bare buckled-dimer Si(100)-p(2×2) + F (6.8 nm⁻²), recoil ejection of F from the surface, outermost F coordinated to 1 Si of the surface, kicked straight out along the normal, lateral cell area 1.18 nm², 0 K | r²SCAN molecular dynamics (remark: not checked against measurements) | outward kinetic energy left to the F once it has escaped (estimated after a recoil of 6.918 eV): 0.18 eV | outward kinetic energy left to the F once it has escaped (estimated after a recoil of 8.305 eV): 1.87 eV